According to r²SCAN+rVV10, CaB2N2H10 [C2, no. 5] has a G of 9 GPa and an E-modulus of 24 GPa.
At the r²SCAN+rVV10 level, LiUO2(BO3) [P21/c] shows a G of 35 GPa and an E-modulus of 90 GPa.
According to r²SCAN+rVV10, the Y-Ru-Al compound YRuAl [Pnma, no. 62] has a G of 38 GPa and an E-modulus of 104 GPa.
At the r²SCAN+rVV10 level, Sn2Te3 (tin telluride) [R-3m, no. 166] shows a G of 8 GPa and an E-modulus of 23 GPa.